Calculated properties

With r2SCAN, we obtain for the Cu-decorated (21-31) twin boundary of hcp-Ru (substituting for Ru, 3.21 solute atoms per nm²) a shortest Cu-Ru distance of 2.40 Å, a Bader charge of the Cu solute of 0.03 e and an expansion normal to the boundary, relative to the clean one of -0.10 Å.